First-principles data

isolated slab with 12 metal-atom layers built from bulk antipolar Pbca Hf₀.₅Zr₀.₅O₂ in the (210) orientation, Miller indices referred to a 10.0 × 5.2 × 5.1 Å cell, alternating Hf and Zr planes, clean surface; one-shot HSE06 on r2SCAN+rVV10 orbitals and geometries (remark: not checked against measurements; the k-mesh can miss a band edge); electron affinity from the bulk band edge for the surface with the higher vacuum level: 1.39 eV; electron affinity measured from the bulk EC to the lower of the two surface vacuum levels: 1.20 eV
freestanding ZrO₂ membrane with (110) faces and 3 cation layers, derived from the centrosymmetric Pbcn polymorph, indexed with a = 5.0 Å, b = 5.6 Å, c = 5.2 Å, no adsorbates; r2SCAN+rVV10 (remark: not checked against measurements; the Pbcn crystal isn't quite a minimum; it may have no barrier to the lower form; only metastable; the k-mesh can miss a band edge); electron affinity from the bulk CBM, averaged over both surfaces: 1.58 eV
a free-standing (110) film of 5 cation layers cut from cubic (Fm-3m) HfO2, bare, held to its symmetry; HSE06 on r2SCAN+rVV10 geometries (remark: not checked against measurements; keeps its phase only while its symmetry is held; the k-mesh can miss a band edge); electron affinity from the bulk CBM, averaged over both surfaces: 0.89 eV
unsupported (001) slab of rutile TiO₂ (space group P42/mnm) containing 10 cation layers, -2% equibiaxial strain, adsorbate-free; one-shot HSE06 on r2SCAN+rVV10 orbitals and geometries (remark: not checked against measurements; one-shot gaps come out too wide in this compound; the k-mesh can miss a band edge); electron affinity from the bulk band edge for the surface with the higher vacuum level: 2.91 eV; electron affinity measured from the bulk EC to the lower of the two surface vacuum levels: 2.90 eV